DFT results

formula & system & functional & remark & result \\
\hline
wurtzite AlN with Zn on 4.17% of the cation sites and Ge on 4.17% of the cation sites & stress-free, one quasi-random Al44Zn2Ge2N48 cell, lowest unconstrained path found for polarization reversal in 48 formula units & LDA & not checked against measurements & switching barrier 94.9 meV per formula unit \\
polar orthorhombic (Pca21) ZrO2 with Ge on 6.25% of the cation sites and Ti on 6.25% of the cation sites & at zero stress, one Zr28Ge2Ti2O64 SQS realization, spatially uniform switching, roles of polar and spacer layers exchanged & PBEsol & not checked against measurements; the polar phase is strongly distorted & switching barrier 11.5 meV per formula unit; energy of the reversed state relative to the start, with the dopants left in place -2.2 meV per formula unit; spontaneous polarization (half the charge switched along c) 40.5 μC/cm² \\
polar orthorhombic (Pca21) Hf0.5Zr0.5O2 with La on 3.12% of the cation sites and F on 1.56% of the anion sites & 0 GPa, one Zr16Hf15LaO63F quasirandom supercell, spatially uniform +P to −P switching, cross-plane oxygen motion through Pbcm & LDA & not checked against measurements & switching barrier 143.1 meV per formula unit; energy of the reversed state relative to the start, with the dopants left in place 0.5 meV per formula unit; spontaneous polarization (half the charge switched along c) 66.1 μC/cm² \\
AlN (wurtzite), Ga content 8.33% and Y content 8.33% of cation sites & stress-free, one Al40Ga4Y4N48 SQS, most favourable unconstrained ferroelectric reversal path identified in a cell of 48 f.u. & PBEsol & not checked against measurements & switching barrier 76.8 meV per formula unit \\
vacancy-compensated Na-doped wurtzite ZnO (Na on 8.33% of cation sites, vacancies on 4.17% of O sites) & zero stress, single Zn44Na4O46 SQS, homogeneous polarization switching via the nonpolar h-BN-like phase & r²SCAN+rVV10 & not checked against measurements & switching barrier 78.1 meV per formula unit; energy of the reversed state relative to the start, with the dopants left in place -4.3 meV per formula unit; spontaneous polarization (half the charge switched along c) 79.2 μC/cm² \\
polar Pca2₁ phase of HfO2 with 6.25 cat.% Ba and compensating vacancies on 3.12% of O sites & (111) layer under equibiaxial strain of -2%, one Hf30Ba2O62 special quasi-random cell, domain-wall-free switching through Pbcm with oxygen displaced across the cation layers & PBEsol & not checked against measurements & switching barrier 121.1 meV per formula unit; energy of the reversed state relative to the start, with the dopants left in place -3.9 meV per formula unit; spontaneous polarization (half the charge switched along c) 59.4 μC/cm² \\
polar Pca2₁ phase of Hf0.5Zr0.5O2 with 6.25 cat.% Li and compensating vacancies on 4.69% of O sites & stress-free, one Hf15Zr15Li2O61 SQS, most favourable unconstrained ferroelectric reversal path identified in a cell of 32 f.u. & HSE06 on r²SCAN+rVV10 geometries & not checked against measurements; the polar phase is strongly distorted & switching barrier 10.2 meV per formula unit \\
ferroelectric orthorhombic (Pca2_1) Hf0.5Zr0.5O2 with 3.12% uncompensated oxygen vacancies (per O site) & ε = +2% (biaxial), (111) film, Hf16Zr16O62 SQS supercell, uniform P reversal along the tetragonal-mediated path & HSE06 on r²SCAN+rVV10 geometries & not checked against measurements; the tetragonal structure is distorted & switching barrier 52.0 meV per formula unit \\
Hf-doped wurtzite Al0.75Sc0.25N with Hf on 6.25% of cation sites and charge-compensating vacancies on 2.08% of cation sites & (0001) thin film, in-plane biaxial strain +1%, one Al32Sc12Hf3N48 quasirandom supercell, homogeneous ferroelectric switching along the path through the planar h-BN-like configuration & HSE06 on r²SCAN+rVV10 geometries & not checked against measurements & switching barrier 146.9 meV per formula unit \\
wurtzite ZnS alloyed with Ca at 4.17% of the cation sites & stress-free, one Zn46Ca2S48 SQS, most favourable unconstrained ferroelectric reversal path identified in a cell of 48 f.u. & HSE06 on r²SCAN+rVV10 geometries & not checked against measurements & switching barrier 68.4 meV per formula unit \\
Ca-doped polar orthorhombic (Pca2_1) ZrO2 with Ca on 3.12% of cation sites, compensating vacancies on 1.56% and uncompensated vacancies on 3.12% of the O sites & stress-free, one Zr31CaO61 SQS, most favourable unconstrained ferroelectric reversal path identified in a cell of 32 f.u. & PBEsol & not checked against measurements; may be too high; a path that begins at a vacancy wasn't tried & switching barrier 28.0 meV per formula unit \\
polar orthorhombic (Pca21) HfO2 with Nd on 6.25% of the cation sites and compensating vacancies on 1.56% of the O sites & (001) film at 0% biaxial strain, one quasi-random Hf30Nd2O63 cell, uniform polarization reversal through the tetragonal structure & r²SCAN & not checked against measurements; the tetragonal structure is distorted & switching barrier 64.4 meV per formula unit; energy of the reversed state relative to the start, with the dopants left in place 34.5 meV per formula unit; spontaneous polarization (half the charge switched along c) 46.5 μC/cm² \\
polar Pca2₁ phase of HfO2 with 12.5 cat.% Sc and compensating vacancies on 3.12% of O sites & (111) layer under equibiaxial strain of -2%, one Hf28Sc4O62 special quasi-random cell, domain-wall-free switching through Pbcm with oxygen displaced across the cation layers & LDA & not checked against measurements; includes an atom's hop to another site & switching barrier 158.9 meV per formula unit; energy of the reversed state relative to the start, with the dopants left in place 6.3 meV per formula unit; spontaneous polarization (half the charge switched along c) 72.7 μC/cm² \\
polar orthorhombic (Pca21) HfO2 with La on 6.25% of the cation sites and Nb on 6.25% of the cation sites & (001) epitaxial film, +2% biaxial strain, alloy modeled by one Hf28La2Nb2O64 SQS, polarization reversal of 32 formula units along the lowest path found without constraints & r²SCAN & not checked against measurements; the path passes a structure below both polar states & switching barrier 1.4 meV per formula unit \\
polar orthorhombic (Pca21) Hf0.5Zr0.5O2 with Sr on 6.25% of the cation sites and compensating vacancies on 3.12% of the O sites & (001) film at -2% biaxial strain, one quasi-random Hf15Zr15Sr2O62 cell, uniform polarization reversal with oxygen crossing the cation planes, through Pbcm & PBEsol & not checked against measurements & switching barrier 115.9 meV per formula unit; energy of the reversed state relative to the start, with the dopants left in place 0.3 meV per formula unit; spontaneous polarization (half the charge switched along c) 61.5 μC/cm² \\
polar orthorhombic (Pca21) Hf0.5Zr0.5O2 with Ba on 6.25% of the cation sites and W on 6.25% of the cation sites & σ = 0, Hf14Zr14Ba2W2O64 SQS (one configuration), homogeneous P reversal through P4_2/nmc & LDA & not checked against measurements; the tetragonal structure is distorted & switching barrier 18.3 meV per formula unit; energy of the reversed state relative to the start, with the dopants left in place -15.9 meV per formula unit; spontaneous polarization (half the charge switched along c) 51.2 μC/cm² \\